Simulation summary

crystal	symmetry	system	method	remark	result	experimental value
RbK3SeSO6	#156	-	HSE06+BSE	-	Eb (lowest direct exciton) 1.971 eV; lowest dipole-allowed exciton energy 4.191 eV; n at 589 nm including e–h interaction 1.733	-
Na3TaO4	#12	-	HSE06+BSE	-	Eb (lowest direct exciton) 1.417 eV; n at 589 nm including e–h interaction 1.960	-
palmierite-type Ba3V2O8	-	-	HSE06+BSE	-	Eb (lowest direct exciton) 1.961 eV; lowest dipole-allowed exciton energy 4.032 eV; n at 589 nm including e–h interaction 1.999	-
TaPO5	#129	-	HSE06+BSE	-	Eb (lowest direct exciton) 1.280 eV; lowest dipole-allowed exciton energy 5.227 eV; n at 589 nm including e–h interaction 2.020	-
CaLa2HfO6	#146	-	HSE06+BSE	doubtful	Eb (lowest direct exciton) 0.860 eV; lowest dipole-allowed exciton energy 5.474 eV; n at 589 nm including e–h interaction 2.102	-
ZnB2SiO6	#148	-	HSE06+BSE	-	Eb (lowest direct exciton) 0.677 eV; lowest dipole-allowed exciton energy 6.656 eV; n at 589 nm including e–h interaction 1.869	-
thortveitite (Sc2Si2O7)	-	(001)-plane biaxial strain: -2.4%	HSE06+BSE	-	Eb (lowest direct exciton) 1.113 eV; lowest dipole-allowed exciton energy 5.953 eV; n at 589 nm including e–h interaction 1.869	unstrained Sc2Si2O7 (thortveitite, C2/m): refractive index = 1.756 (single crystal, at 589 nm, least principal value)
CsBrF2	#166	ε_biax = +1.5% in the (0001) plane, all other strains zero	HSE06+BSE	-	Eb (lowest direct exciton) 3.164 eV; lowest dipole-allowed exciton energy 3.516 eV	-
RbAsS2	#9	(010)-plane biaxial strain: -1%	HSE06+BSE	-	Eb (lowest direct exciton) 0.973 eV; lowest dipole-allowed exciton energy 1.888 eV	-
SrLa2SnO6	#146	-	HSE06+BSE	doubtful	Eb (lowest direct exciton) 0.548 eV; lowest dipole-allowed exciton energy 4.921 eV; n at 589 nm including e–h interaction 2.059	-
KN3	#166	+4.5% [1-100]/[11-20] shear strain	HSE06+BSE	doubtful: the k-points may have missed a band edge, or a crossing of bands	Eb (lowest direct exciton) 4.064 eV	-
BaSiS3	#12	-	HSE06+BSE	-	Eb (lowest direct exciton) 0.608 eV; n at 589 nm including e–h interaction 2.352	-